DFT results

crystal & system & functional & remark & ¹⁷O quadrupole coupling constant (C_Q) [MHz] \\
\hline
low-density a-InGaZnO$_4$ model with ρ = 5.53 g·cm⁻³ & O atom (bonded to 2 Ga and 1 Zn; 2.95 Å from the defect) at an O vacancy holding two H (charge 0; as two H on metals; the missing O was bonded to 1 Ga and 2 Zn; nearest metals Zn at 1.7 Å, Ga at 2.2 Å, Zn at 2.6 Å, Zn at 3.3 Å and Ga at 3.7 Å) & LAK on r2SCAN geometries & such values missed their lab check; a learned potential made the glass; includes a lasting rearrangement of the glass & 5.21 \\